With DFT (r2SCAN), we obtain for BaCaAl [I4mm] a n(Ba 5p) per atom summed over filled states of 6.0, an occupied Ba 5p band center relative to the Fermi level of -14.30 eV, a n(Al 3p) per atom summed over filled states of 3.0 and an occupied Al 3p band center relative to the Fermi level of -1.20 eV.
With r²SCAN+rVV10, we obtain for KZnBi [P6_3/mmc] a n(K 3p) per atom summed over filled states of 6.0, an occupied K 3p band center relative to the Fermi level of -14.67 eV, a n(Zn 3d) per atom summed over filled states of 10, an occupied Zn 3d band center relative to the Fermi level of -7.35 eV, a n(Bi 6s) per atom summed over filled states of 1.8 and an occupied Bi 6s band center relative to the Fermi level of -10.70 eV.
With r²SCAN+rVV10, we obtain for Pd2VTe3 [P2_1/m] a n(Pd 4d) per atom summed over filled states of 9.3, an occupied Pd 4d band center relative to the Fermi level of -3.32 eV, a n(V 3d) per atom summed over filled states of 3.9, an occupied V 3d band center relative to the Fermi level of -1.73 eV, a n(Te 5s) per atom summed over filled states of 1.8 and an occupied Te 5s band center relative to the Fermi level of -11.52 eV.
Calculations on C20H20N2O8 [P-1] with r²SCAN+rVV10 yield a n(N 2p) per atom summed over filled states of 3.5 and a VBM-referenced center of mass of the occupied N 2p partial DOS of -6.09 eV.
With DFT (r2SCAN), we obtain for HfTiCoRh [F-43m] a n(Hf 5d) per atom summed over filled states of 3.1, an occupied Hf 5d band center relative to the Fermi level of -3.01 eV, a n(Ti 3d) per atom summed over filled states of 2.8, an occupied Ti 3d band center relative to the Fermi level of -2.32 eV, a n(Co 3d) per atom summed over filled states of 7.8 and an occupied Co 3d band center relative to the Fermi level of -2.62 eV.
With r²SCAN+rVV10, we obtain for C21H14F2O2 [P-1] a n(C 2p) per atom summed over filled states of 2.8, a VBM-referenced center of mass of the occupied C 2p partial DOS of -4.87 eV, a n(H 1s) per atom summed over filled states of 0.7, a VBM-referenced center of mass of the occupied H 1s partial DOS of -5.83 eV, a n(O 2p) per atom summed over filled states of 4.5 and a VBM-referenced center of mass of the occupied O 2p partial DOS of -3.94 eV.
Calculations on La3Zn22 [I4_1/amd] with DFT (r2SCAN) yield a n(La 5d) per atom summed over filled states of 3.3, an occupied La 5d band center relative to the Fermi level of -2.04 eV, a n(La 4f) per atom summed over filled states of 0.2, an occupied La 4f band center relative to the Fermi level of -1.53 eV, a n(Zn 3d) per atom summed over filled states of 10 and an occupied Zn 3d band center relative to the Fermi level of -7.58 eV.
With DFT (r2SCAN), we obtain for Ba6Lu2Mo3O18 [R-3m] a n(Ba 5p) per atom summed over filled states of 5.9, a VBM-referenced center of mass of the occupied Ba 5p partial DOS of -10.74 eV, a n(Lu 5d) per atom summed over filled states of 1.4, a VBM-referenced center of mass of the occupied Lu 5d partial DOS of -2.59 eV, a n(Lu 4f) per atom summed over filled states of 14 and a VBM-referenced center of mass of the occupied Lu 4f partial DOS of -1.58 eV.
With r²SCAN+rVV10, we obtain for GaPSe4 [C2/c] a n(Ga 4s) per atom summed over filled states of 1.0, a VBM-referenced center of mass of the occupied Ga 4s partial DOS of -6.90 eV, a n(Ga 4p) per atom summed over filled states of 1.7, a n(P 3p) per atom summed over filled states of 2.9, a n(Se 4p) per atom summed over filled states of 4.3 and a VBM-referenced center of mass of the occupied Se 4p partial DOS of -2.27 eV.
With DFT (r2SCAN), we obtain for Pr3Mn4Sn4 [Immm] a n(Pr 5d) per atom summed over filled states of 2.3, an occupied Pr 5d band center relative to the Fermi level of -2.13 eV, a n(Mn 3d) per atom summed over filled states of 5.5, an occupied Mn 3d band center relative to the Fermi level of -3.36 eV, a n(Sn 5s) per atom summed over filled states of 1.4 and an occupied Sn 5s band center relative to the Fermi level of -7.86 eV.
With DFT (r2SCAN), we obtain for La3TiP5 [P6_3/mcm] a n(La 5d) per atom summed over filled states of 2.0, a n(La 4f) per atom summed over filled states of 0.2, an occupied La 4f band center relative to the Fermi level of -1.64 eV, a n(Ti 3d) per atom summed over filled states of 2.8, an occupied Ti 3d band center relative to the Fermi level of -2.50 eV and a n(P 3p) per atom summed over filled states of 3.7.
Calculations on Y3Ru2Ge7 [Cmmm] with DFT (r2SCAN) yield a n(Y 4d) per atom summed over filled states of 2.1, an occupied Y 4d band center relative to the Fermi level of -2.83 eV, a n(Ru 4d) per atom summed over filled states of 7.5, an occupied Ru 4d band center relative to the Fermi level of -2.82 eV, a n(Ge 4s) per atom summed over filled states of 1.4 and an occupied Ge 4s band center relative to the Fermi level of -8.77 eV.